Simulation summary

| crystal | symmetry | case | theory | remark | result |
|---|---|---|---|---|---|
| zirconium disilicide | #63 | V_Zr defect | r²SCAN + dilute-defect thermodynamics with r²SCAN vibrations | this method missed its lab check on diffusion in compounds | log10 of the equilibrium defect concentration per lattice site at 400 °C in the stoichiometric crystal -8.3; log10 of the equilibrium defect concentration per lattice site at 400 °C with 0.2 at.% excess Si -2.5; log10 of the equilibrium defect concentration per lattice site at 400 °C with 0.2 at.% excess Zr -19.7 |
| amorphous In-Ga-Zn oxide (In:Ga:Zn = 4:1:1) | - | O atom (bonded to 3 In and 1 Zn; 3.21 Å from the defect) at interstitial H (charge -1; as H on metal; nearest metals Zn at 1.7 Å, In at 2.3 Å, In at 2.4 Å, In at 2.5 Å and In at 3.0 Å) | DFT (r2SCAN) | such values missed their lab check; a learned potential made the glass; usually not the lowest form at this charge; includes a lasting rearrangement of the glass | ¹⁷O C_Q 2.25 MHz; EFG tensor asymmetry 0.23 |
| the reaction Cu(C2H4)* → Cu* + C2H4* on Al-terminated θ-CuAl2(001) | - | - | harmonic transition-state theory on optB88-vdW//rev-vdW-DF2 | the same calculation in rev-vdW-DF2 missed its lab check on barriers; the surface itself rearranges | log10(k_rev/s⁻¹) at 300 °C, per site at unit coverages 9.6 |
| diamond cubic Si | Fd-3m | As on Si's site next to Zn on Si's site, charge 0, spin 1/2, about Cs symmetry, nucleus: As with 3 Si at 2.39 Å and 1 Zn at 2.45 Å, part of the defect, 3.93 Å from the atom with the most spin | DD-PBE0 on HSE06 geometries | the isotropic part lacks core polarization | A_iso(⁷⁵As) -16.3 MHz; axial component T of the As-75 hyperfine tensor (A∥ = a_iso + 2T) 2.30 MHz |
| C | Fd-3m | B on C's site next to N on C's site, in its lowest form at each charge | DFT (r2SCAN) | - | lowest principal value of the elastic dipole tensor for q = -1, E_F = E_VBM (positive = expansive) 1.3 eV; elastic dipole tensor, middle principal component, q = -1, E_F at VBM, positive if the defect expands the lattice 1.4 eV; P_1 in the -1 charge state for E_F = E_v (elastic dipole principal values ordered P_1 ≥ P_2 ≥ P_3, positive for dilatation of the crystal) 23.9 eV |
| α-cristobalite SiO2(101) slab with single (Q3) silanols at a coverage of 4.9 nm⁻² | - | C atom (in CH4GaO; bonded to 3 H and Ga) of the adsorbed product of the step O-GaMe2* + H2O → O-GaMe(OH)* + CH4 (earlier: GaMe3 binds at O-H and loses Me as CH4), adsorbed at an areal density of 0.61/nm² | HSE06 ΔSCF on r²SCAN+rVV10 geometries | its lab check passed, but had no case like this; the product may have lower forms | C 1s binding energy (referenced to the vacuum level of the adsorbate-free surface, calibrated to one measured line) 290.04 eV |
| ZrO2:Ga,Sc (P21/c monoclinic), Ga on 6.25% and Sc on 6.25% of cation sites, compensating vacancies on 3.12% of O sites | - | relaxed lattice parameters and positions (zero stress), one Zr28Ga2Sc2O62 SQS, no configurational averaging | r²SCAN+rVV10 | - | mass density 5.633 g cm⁻³; ω_eff of the polar phonons 341 cm⁻¹ |
| Ir(111) with one fcc-bound O atom per four top-layer Ir atoms (2×2 periodicity) | - | surface O atom (bonded to 3 Ir, and to Si of the adsorbate; 0.1 Å above the adsorbate-free surface's top heavy atom) beside intact adsorbed SiHCl3, adsorbed at an areal density of 0.98/nm² | RPBE ΔSCF on r²SCAN+rVV10 geometries | its lab check passed, but had no case like this; partly dissociated, with a bond stretched by over 18%; at best metastable, as a reacted form is lower | O 1s binding energy (referenced to the Fermi level, calibrated to one measured line) 530.66 eV |
| reaction between adsorbed Si2H6 and one chlorine adatom yielding surface-bound SiH3SiH2 and HCl on the Si-terminated (011) face of PtSi (axes chosen so that b < a < c) | - | - | rev-vdW-DF2 | not checked against measurements | surface reaction energy ΔE, each adsorbate in its own cell 0.54 eV |
| amorphous In-Ga-O with In:Ga = 2:1 | - | Ga atom (bonded to 5 O at 1.88 to 2.22 Å), quenched, defect-free, sample ID 1 | r²SCAN with semicore states | such values missed their lab check; a learned potential made the glass | nuclear quadrupole coupling constant C_Q of ⁷¹Ga -24.3 MHz |
| single sulfur solute atom on a substitutional site 4.6 Å below the (10-10) surface of ruthenium | - | - | BEEF-vdW on rescaled rev-vdW-DF2 geometries | the same calculation in rev-vdW-DF2 missed its lab check on pure metals | substitution energy ΔE_sub (S reservoir: H2S gas minus H2, Ru reservoir: solid Ru) 2.04 eV |
| isolated neutral Se–Hg diatomic system | - | lowest electronic state found, relative to the separated-atom limit | scalar-relativistic ωB97M-V | not checked against measurements | interaction energy at a separation of 0.35 Å 9328.3 eV; interaction energy at a separation of 0.4 Å 6434.2 eV; interaction energy at a separation of 0.45 Å 4544.3 eV; interaction energy at a separation of 0.5 Å 3237.1 eV; interaction energy at a separation of 0.6 Å 1716.8 eV; interaction energy at a separation of 0.7 Å 986.3 eV |
| polar orthorhombic (Pca21) HfO2 with Al on 6.25% of the cation sites and compensating vacancies on 1.56% of the O sites, with the dopants filling adjacent cation planes in turn, normal to the polar phase's c axis | - | stress-free, Hf30Al2O63 cell, single domain, axis 1 the long one and 3 along the polarization as counted from fluorite | DFT (r2SCAN) | not checked against measurements | elastic constant C11 313 GPa; elastic constant C22 398 GPa; elastic constant C33 394 GPa; elastic constant C23 127 GPa; elastic constant C13 82 GPa; elastic constant C12 122 GPa |
| amorphous In-Ga-O with In:Ga = 1:2 | - | O atom (bonded to 1 In and 2 Ga; 2.80 Å from the defect) at an O vacancy holding one H (charge +1; as H on metal; the missing O was bonded to 2 In and 2 Ga; nearest metals Ga at 1.8 Å, Ga at 2.2 Å, In at 2.3 Å, In at 2.7 Å and Ga at 3.5 Å) | DFT (r2SCAN) | not checked against measurements; a learned potential made the glass; includes a lasting rearrangement of the glass; without the cell's charged background, about 0.2 eV higher per unit of positive charge; with the core hole its sign may differ | initial-state ΔBE(O 1s) vs. the O mean in the defect-free film -0.24 eV; O 1s BE shift (initial state only, same atom, defective minus pristine) 0.02 eV |
| isolated neutral Be–Ir diatomic system | - | lowest electronic state found, relative to the separated-atom limit | scalar-relativistic CCSD(T) | not checked against measurements; lacks spin-orbit coupling, which matters here | interaction energy at a separation of 0.7 Å 159.7 eV; interaction energy at a separation of 0.8 Å 94.82 eV; interaction energy at a separation of 0.9 Å 56.85 eV; interaction energy at a separation of 1 Å 34.35 eV; interaction energy at a separation of 1.1 Å 20.85 eV; interaction energy at a separation of 1.2 Å 12.55 eV |
| amorphous In-Ga-O with In:Ga = 1:1 | - | Ga atom (bonded to 4 O; 3.38 Å from the defect) at an O vacancy holding one H (charge +1; as H on metal; the missing O was bonded to 3 In; nearest metals In at 2.0 Å, In at 2.2 Å, In at 2.5 Å, Ga at 3.4 Å and In at 3.4 Å) | DFT (r2SCAN) | such values missed their lab check; a learned potential made the glass | nuclear quadrupole coupling constant C_Q of ⁷¹Ga 21.9 MHz; EFG tensor asymmetry 0.70 |
| CF2C(O)O on the (111) surface of copper | - | - | rev-vdW-DF2 | - | adsorbate net charge from Bader charge analysis -0.98 e; Δφ on adsorption at 0.9 nm² per adsorbate 0.71 eV; ω_max of the adsorbate (harmonic) 1440 cm⁻¹ |
| TaN(100) (cubic, clean, distorted) | - | F atom (bonded to Mo; 2.1 Å above the adsorbate-free surface's top heavy atom) of intact adsorbed MoF6, adsorbed at an areal density of 0.65/nm² | RPBE ΔSCF on r²SCAN+rVV10 geometries | its lab check passed, but had no case like this; the thin slab distorts; the surface is metastable, as it has a lower form; the slab is probably too thin, so it may be 0.4 eV off; at best metastable, as a reacted form is lower | F 1s binding energy (referenced to the Fermi level, calibrated to one measured line) 683.42 eV |
| gas-to-solid reaction forming one NiSi2(s) from Ni(CH2CHCH2)2(g) and 2 SiH2I2(g), with 3 C2H2(g), 4 H2(g) and 2 I2(g) as by-products | - | - | optB88-vdW//rev-vdW-DF2 | this method missed its lab check, putting depositions too far uphill | electronic energy change of the reaction, ΔE 7.55 eV; Gibbs free energy change at 200 °C for gaseous reactants and products each at 1 bar 3.22 eV; Gibbs free energy change at 300 °C for gaseous reactants and products each at 1 bar 2.46 eV; Gibbs free energy change at 400 °C for gaseous reactants and products each at 1 bar 1.69 eV |
| gas-phase reaction CrO2(NMe2)2 → CrO2H(NMe2) + MeN=CH2 | - | - | ωB97M(2)//PBE0-D3(BJ) | not checked against measurements | one-step activation enthalpy at 298 K 206.2 kJ/mol |
| acac adsorbed on Al/Ni-terminated NiAl(110) precovered with 6.4 O per nm² | - | 0.94 nm² cell, acac: acetylacetonate | rev-vdW-DF2 | the search may have missed a lower arrangement of the layer | d(O_ads–Al_surf), shortest 1.99 Å; maximum C-C bond length within the adsorbate 1.48 Å; length of the C–O bond in the adsorbed state 1.32 Å |
| amorphous HfO2 | - | reaction Hf-O + H2 → Hf-H + H-O of one molecule with one Hf-O bond, at one 2.2 Å bond picked as typical, with the attacked Hf bonded to 8 O, and the leaving O to 3 Hf at angles of 103° and 144° to the bond | rev-vdW-DF2 on r²SCAN+rVV10 geometries | the same calculation in r2SCAN+rVV10 missed its lab check on reaction energies; a learned potential made the glass; other bonds change too; the search is unsure in glasses with a metal; the attacked bond doesn't fully break | energy of reaction from the separated gas molecule and glass, negative when energetically favored 2.14 eV |
| clean W(110) | - | reaction MoCp2H2 → C10H11Mo* + H* (by C-H scission; MoCp2H2 = bis(cyclopentadienyl)dihydridomolybdenum) at a full inhibitor layer of bis(dimethylamino)dimethylsilane (bound by SiMe2(NMe2)2 → SiC4H12N* + C2H6N*; 1.3 per nm²), slab cell with a surface area of 1.48 nm² | r²SCAN+rVV10 | not checked against measurements; other bonds change too; the inhibitors move aside, over an unknown barrier | adsorbed-product state energy with respect to the isolated reactants -0.75 eV |
| (111)-oriented TiN with O on every N site of the next growth layer and H attached to one of every three such O atoms | - | C atom (bonded to 2 H, C and Al; one of 3 alike) of intact adsorbed AlEt3, adsorbed at an areal density of 1.08/nm² | PBEsol ΔSCF on r²SCAN+rVV10 geometries | its lab check passed, but had no case like this; an idealized termination; the hole is probably overscreened in this small cell | C 1s binding energy (referenced to the Fermi level, calibrated to one measured line) 283.73 eV |